With optB86b-vdW, we obtain for a substitutional Se impurity at the S site (site 6 of 8) in Hf2ZrTaS8 (space group Cm, No. 8) (1-in-16 replacement) (remark: doubtful: it includes the strain energy of another functional's geometry) a substitution energy of 0.58 eV.

With HSE06 hybrid DFT, we obtain for Si substituting for O in rock-salt CaO (space group Fm-3m) (1 in 16) (remark: doubtful: it includes the strain energy of another functional's geometry) a substitution energy of 11.14 eV.

With PET-OMat-S (machine-learned potential), we obtain for a substitutional Pb impurity at the Ca site in CaYS2 (space group R-3m, No. 166) (1-in-7 replacement) a substitution energy of 3.91 eV.

With DFT (PBEsol), we obtain for Pb substituting for Sc in thortveitite-type Sc2Ge2O7 (space group C2/m) (1 in 6) a substitution energy of 6.98 eV.

With r2SCAN+SOC, we obtain for Pb substituting for In in BaCa2Mg2In2 (space group R-3m) (1 in 8) a substitution energy of -0.56 eV.

With r2SCAN meta-GGA, we obtain for a substitutional Ir impurity at the Ge site in Ge2N2O (space group Cm, No. 8) (1-in-12 replacement) a substitution energy of 5.03 eV.

Calculations on a substitutional Cd impurity at the In site in Cs2KInCl6 (space group Fm-3m, No. 225) (1-in-4 replacement) with HSE06 hybrid DFT yield a substitution energy of 3.11 eV.

Calculations on a substitutional Ga impurity at the Al site (site 3 of 4) in TiNi2Al5 (space group P2/m, No. 10) (1-in-20 replacement) with HSE06 hybrid DFT yield a substitution energy of 0.15 eV.

With r2SCAN meta-GGA, we obtain for a substitutional Ti impurity at the Ta site in TaNbW2 (space group P4/mmm, No. 123) (1-in-8 replacement) a substitution energy of 0.46 eV.

Calculations on a substitutional Tl impurity at the Al site (site 2 of 2) in Sc12InAl3 (space group P4/mmm, No. 123) (1-in-6 replacement) with PET-OMat-S (machine-learned potential) yield a substitution energy of 0.19 eV.

With HSE06 hybrid DFT, we obtain for a substitutional vanadium impurity at the Mo site in Ta2WMo (space group Fm-3m, No. 225) (1-in-8 replacement) a substitution energy of 0.39 eV.

Calculations on Nb substituting for Ta (site 1 of 3) in a sheet of Ta5S8 (1 in 10) with vdW-DF-cx (remark: doubtful: it includes the strain energy of another functional's geometry) yield a substitution energy of -0.43 eV.

Calculations on a substitutional Sb impurity at the Al site (site 1 of 3) in orthorhombic MnAl6 (1-in-24 replacement) with rMS-RPBEl (remark: doubtful: it includes the strain energy of another functional's geometry) yield a substitution energy of 0.84 eV.

With r2SCAN+D3(BJ)-ATM, we obtain for a substitutional Hg impurity at the Al site (site 1 of 2) in Ga3Al2N4P (space group Cm, No. 8) (1-in-6 replacement) a substitution energy of 5.03 eV.

With HSE06 hybrid DFT, we obtain for a substitutional Ga impurity at the Sn site in MgCu2SnSe4 (space group I-4, No. 82) (1-in-4 replacement) a substitution energy of 0.04 eV.

With PET-MAD-S 1.6 (machine-learned potential), we obtain for a substitutional Ge impurity at the In site (site 1 of 2) in InGaAlSb3 (space group P3m1, No. 156) (1-in-6 replacement) a substitution energy of 0.71 eV.